Simulation summary

Crystal & System & Functional & Remark & Result \\
\hline
amorphous SiO2 with 4.1 OH per nm² & reaction [C2H3O2]* + Zr(NMe2)4 → NMe2* + [C2H3O2]Zr(NMe2)3 (Zr(NMe2)4 = tetrakis(dimethylamido)zirconium) at a full inhibitor layer of acetic acid (bound by AcOH + OH* → C2H3O2* + H2O; 3.4 per nm²), 1.45 nm² cell, gas at 10 Pa & transition-state theory on r2SCAN+rVV10 & not checked against measurements; from a constrained structure, not a true saddle; one patch of a glass that a learned potential made; the slab has a lower form; with estimated vibrations & log10 of the net rate per site in s⁻¹ at 150 °C, ignoring competing reactions 2.9; log10 of the net rate per site in s⁻¹ at 250 °C, ignoring competing reactions 1.4; log10 of the net rate per site in s⁻¹ at 350 °C, ignoring competing reactions 0.3 \\
bare Ru(0001) & reaction [C4H11O3P]* + Ru(tmm)(CO)3 → [C4H11O3P]Ru(tmm)(CO)2* + CO (Ru(tmm)(CO)3 = tricarbonyl(trimethylenemethane)ruthenium) at a full inhibitor layer of butylphosphonic acid (bound by BuPO3H2 → PC4H10O3* + ½ H2; 5.7 per nm²), 1.57 nm² cell, gas at 10 Pa & transition-state theory on rev-vdW-DF2//r2SCAN+rVV10 & not checked against measurements; from a constrained structure, not a true saddle; the final products' energy is unknown; the reference layer relaxed to a lower form; with estimated vibrations & log10 of the net rate per site in s⁻¹ at 150 °C, ignoring competing reactions -76.5; log10 of the net rate per site in s⁻¹ at 250 °C, ignoring competing reactions -62.2; log10 of the net rate per site in s⁻¹ at 350 °C, ignoring competing reactions -52.3 \\
amorphous Si$_3$N$_4$ with 4.3×10¹⁴ cm⁻² NH$_2$ and 4.3×10¹⁴ cm⁻² NH & reaction N-H* + Ru(EtCp)(dmpd) → N-Ru(dmpd)* + EtCpH (Ru(EtCp)(dmpd) = (2,4-dimethylpentadienyl)(ethylcyclopentadienyl)ruthenium), 1.16 nm² supercell, gas pressure 10 Pa & transition-state theory on HSE06-D3(BJ)//r2SCAN+rVV10 & r2SCAN+rVV10 missed its lab check on sticking probabilities; crowded by its periodic images; its edge-sharing tetrahedra may be unusually reactive; one patch of a glass that a learned potential made; the slab has a lower form; with estimated vibrations & log10 of the net rate per site in s⁻¹ at 150 °C, ignoring competing reactions -17.2; log10 of the net rate per site in s⁻¹ at 250 °C, ignoring competing reactions -14.1; log10 of the net rate per site in s⁻¹ at 350 °C, ignoring competing reactions -12.1; log10 of the net rate per site in s⁻¹ at 450 °C, ignoring competing reactions -10.7 \\
bare W(110) slab & reaction HfCp(OMe)3 → C8H13HfO3* + H* (by C-H scission; HfCp(OMe)3 = (cyclopentadienyl)trimethoxohafnium) at a full inhibitor layer of acetylacetone (enol) (bound by Hacac → C5H7O2* + ½ H2; 2.7 per nm²), 1.48 nm² supercell, gas pressure 10 Pa & transition-state theory on optB88-vdW//r2SCAN+rVV10 & not checked against measurements; assumes that the H is carried off; with estimated vibrations & log10 of the net rate per site in s⁻¹ at 150 °C, ignoring competing reactions -14.9; log10 of the net rate per site in s⁻¹ at 250 °C, ignoring competing reactions -13.5; log10 of the net rate per site in s⁻¹ at 350 °C, ignoring competing reactions -12.5 \\
amorphous Al$_2$O$_3$ surface bearing 7.2 OH groups per nm² & reaction [C2H5S2]* + MoO2Cl2 → Cl* + [C2H5S2]MoO2Cl at a full inhibitor layer of 1,2-ethanedithiol (bound by ethanedithiol + OH* → C2H5S2* + H2O; 2.7 per nm²), less one molecule per cell,, 1.11 nm² supercell, gas pressure 10 Pa & transition-state theory on ωB97M-V//r2SCAN+rVV10 & not checked against measurements; one patch of a glass that a learned potential made; the slab has a lower form; with estimated vibrations & log10 of the net rate per site in s⁻¹ at 250 °C, ignoring competing reactions 3.9; log10 of the net rate per site in s⁻¹ at 400 °C, ignoring competing reactions 3.0; log10 of the net rate per site in s⁻¹ at 550 °C, ignoring competing reactions 2.2 \\
amorphous HfO$_2$ surface bearing 6.7 OH groups per nm² & reaction O-[C3H9Si]* + Hf(NMe2)4 → O-Hf(NMe2)3* + [C3H9Si]NMe2 (Hf(NMe2)4 = tetrakis(dimethylamido)hafnium) at a full inhibitor layer of methoxytrimethylsilane (bound by SiMe3(OMe) + H* → SiC3H9* + CH4O; 2.5 per nm²), 1.19 nm² supercell, gas pressure 10 Pa & transition-state theory on rev-vdW-DF2//r2SCAN+rVV10 & not checked against measurements; an unconfirmed saddle; one patch of a glass that a learned potential made; other bonds change too; with estimated vibrations & log10 of the net rate per site in s⁻¹ at 150 °C, ignoring competing reactions -22.9; log10 of the net rate per site in s⁻¹ at 250 °C, ignoring competing reactions -20.0; log10 of the net rate per site in s⁻¹ at 350 °C, ignoring competing reactions -18.1 \\